{"compound": "Ba1 Mn1 O6 Os1", "space_group": "P312", "method": "PBEsol+U", "largest on-site spin moment [μ_B]": 3.066}
{"compound": "Ir4 Mg1 Y1", "space_group": "F-43m", "method": "LDA", "cell volume per atom [Å3/atom]": 17}
{"compound": "Cd1 S1 Sn1", "space_group": "P3m1", "system": "(0001) plane strained biaxially by +2.4%, remaining dimensions unchanged", "method": "HSE06", "calculated band-gap energy [eV]": 0.0}
{"compound": "Ir7Ge2Si2", "space_group": "P3m1", "method": "vdW-DF-cx", "DOS near EF (about ±0.4 eV) [states/eV per atom]": 0.565}
{"compound": "Cu2 Fe3 Ir3", "space_group": "Cmmm", "method": "PBEsol", "cell volume per atom [Å3/atom]": 12}
{"compound": "LaCuTiO4", "space_group": "P4/nmm", "system": "at 9 GPa", "method": "PBEsol", "cell volume per atom [Å3/atom]": 12}
{"compound": "Cl6 K1 Rb1 Ti1", "space_group": "I-4", "method": "PET-OMAD-S+D3(BJ) (machine-learned potential)", "C44 [GPa]": 14.95, "Poisson's ratio (Voigt–Reuss–Hill average)": 0.279, "longitudinal sound speed in the polycrystalline material [km s⁻¹]": 3.511, "shear sound speed (polycrystalline) [km s⁻¹]": 1.945, "Debye temperature from elastic constants [K]": 222.8}
{"compound": "Hf2 Pt1 Se3 Te3", "space_group": "Cm", "system": "-0.8% [100] uniaxial strain", "method": "rev-vdW-DF2", "strain energy [meV atom⁻¹]": 0.191, "uniaxial stress σ (positive in tension) [GPa]": -0.251}